Computed values

Ba2Zn (I4/mcm, #140) was studied in r2SCAN, where its lowest zone-center optical phonon frequency (negative if imaginary) equals 38.14 cm⁻¹, its phonon-limited basal-plane resistivity at room temperature equals 68.20 μΩ·cm, its ρc (phonon-limited, 300 K) equals 56.65 μΩ·cm, its electron-phonon coupling strength λ equals 0.576 and its electron mean free path (EMFP) at room temperature equals 3.503 nm.
Li2NaAuO (P4/mmm, #123) was studied in MACE-MPA-0 (machine-learned potential), where its lowest zone-center optical phonon frequency (negative if imaginary) equals 50.04 cm⁻¹.
Within r2SCAN, BaCaAuBi (F-43m, #216) is found to have a lowest zone-center optical phonon frequency (negative if imaginary) of 36.24 cm⁻¹.
Within r2SCAN, YAl3N4 (Pmm2, #25) is found to have a lowest zone-center optical phonon frequency (negative if imaginary) of 155.7 cm⁻¹, an average ε∞ of 5.166 and an orientationally averaged refractive index in the long-wavelength limit of 2.273.
CuNbO3 (C2/m, #12) was studied in PBEsol, where its lowest zone-center optical phonon frequency (negative if imaginary) equals 35.93 cm⁻¹.
HfGeO4 (I41/a) was studied in PBEsol, where its lowest zone-center optical phonon frequency (negative if imaginary) equals 139.9 cm⁻¹, its average ε∞ equals 4.756, its orientationally averaged refractive index in the long-wavelength limit equals 2.181 and its signed birefringence (nε − nω) equals -0.065.
CuAu-ordered CuInS2 (P-4m2) (-1% biaxial strain in the (001) plane) was studied in PBEsol, where its lowest zone-center optical phonon frequency (negative if imaginary) equals 65.14 cm⁻¹.
Rb2SeBr4I2 (C2/m, #12) was studied in MACE-MPA-0 (machine-learned potential), where its lowest zone-center optical phonon frequency (negative if imaginary) equals 26.01 cm⁻¹.
Within PBEsol, Tl2AlGaS4 (I-42m, #121) is found to have a lowest zone-center optical phonon frequency (negative if imaginary) of -52.78 cm⁻¹.
PbGe2Si2 (Imm2) (on the lattice of SnGe2Si2) was studied in PBEsol, where its lowest zone-center optical phonon frequency (negative if imaginary) equals 29.30 cm⁻¹.
L12 PtNi3 (+1.5% biaxial strain in the (001) plane, other dimensions held) was studied in PET-OMat-S (machine-learned potential), where its lowest zone-center optical phonon frequency (negative if imaginary) equals 139.9 cm⁻¹.
Within rVV10, Sr2SCl2 (P-3m1, #164) (on the lattice of Ca2SCl2) is found to have a lowest zone-center optical phonon frequency (negative if imaginary) of 89.95 cm⁻¹.